zinc-blende GaAs (F-43m, no. 216), complex of O on the As site and a H interstitial defect, charge +1, spin 1/2, about Cs symmetry, nucleus: As with 4 Ga at 2.45 to 2.46 Å, 2.45 Å from the atom with the most spin by DD-PBE0 on HSE06 geometries (remark: this charge is never the stable one; the isotropic part lacks core polarization) -> isotropic ⁷⁵As hyperfine coupling a 39.6 MHz, axial ⁷⁵As hyperfine coupling b (A∥ = a + 2b) 13.8 MHz